DFT results

CaMg₂H₆ in P4/mmm, no. 123, biaxially strained by +0.8% in the (110) plane by DFT-r2SCAN -> length of lattice vector a 3.690 Å, length of lattice vector c 7.849 Å, density 1.472 g/cm3, average nearest-neighbor distance 1.963 Å, min. H–1NN distance 1.817 Å, longest H bond length in the first coordination shell 2.107 Å
LiGaSSe in I2₁2₁2₁, no. 24, biaxially strained by -2% in the (010) plane by DFT-HSE06 -> length of lattice vector a 5.541 Å, b-axis lattice constant 5.894 Å, length of lattice vector c 10.37 Å, density 3.680 g/cm3, average nearest-neighbor distance 2.351 Å, longest Ga bond length in the first coordination shell 2.398 Å
Al₃AsSb₂ in Imm2, no. 44, under 1.5 GPa by DFT-r2SCAN -> length of lattice vector a 4.221 Å, b-axis lattice constant 12.66 Å, length of lattice vector c 5.960 Å, density 4.164 g/cm3, average nearest-neighbor distance 2.519 Å, min. As–1NN distance 2.450 Å
SmAg₂In in I4/mmm, no. 139 by DFT-PBEsol -> length of lattice vector a 4.979 Å, length of lattice vector c 6.967 Å, density 9.249 g/cm3, average nearest-neighbor distance 3.038 Å